DFT results

## BaSr2Mg2As4 (space group C2/m)
TPSS results
remark: doubtful: it includes the strain energy of another functional's geometry
Ba3Mg2As4–Sr3Mg2As4 mixing energy (C2/m endmembers as reference): 20.52 meV/atom

## Ti6Ir7Al16 (space group Fm-3m)
DFT-r2SCAN results
D(E) averaged from about 0.4 eV below to about 0.4 eV above EF: 0.522 states/eV per atom